Computed values

At the r2SCAN level, LaFeAl11 in C2/m shows an energy of formation of -0.19 eV/atom.

At the r²SCAN+rVV10 level, C8H22Al2F2N2O8P2 in P-1 shows an energy of formation of -1.05 eV/atom.

According to r2SCAN, PbHgCdF6 in P-31c has an energy of formation of -2.16 eV/atom.

According to r2SCAN, La2AuN in Cmcm has an energy of formation of -1.14 eV/atom.

At the r2SCAN level, BaIr2Ge2 in P21/c shows an energy of formation of -0.70 eV/atom.

According to r²SCAN+U, Cu2NiTi3(PO4)6 in P1 has an energy of formation of -2.44 eV/atom.

According to r²SCAN+rVV10, NaGa2PaI8 in P2/m has an energy of formation of -0.82 eV/atom.

According to r2SCAN, K3GdTe2O9 in P63/mmc has an energy of formation of -1.94 eV/atom.

According to r2SCAN, ordered Ta0.25Nb0.75Mn2 in P1 has an energy of formation of -0.04 eV/atom.

At the r2SCAN level, SrCuV2O7 in Pnma shows an energy of formation of -2.45 eV/atom.

At the r²SCAN+rVV10 level, K2AgCdCl5 in Cmc21 shows an energy of formation of -1.65 eV/atom.

At the r2SCAN level, ScHfCu2 in P4/mmm shows an energy of formation of -0.18 eV/atom.

According to r2SCAN, Ca2Ni2Si in Fdd2 has an energy of formation of -0.43 eV/atom.

At the r2SCAN level, V12Ga3Sb in Pmmm shows an energy of formation of -0.24 eV/atom.

At the r²SCAN+U level, Bi6FeP2O14F2 in C2/c shows an energy of formation of -1.87 eV/atom.

According to r2SCAN, AcMoO4Br in C2/m has an energy of formation of -2.70 eV/atom.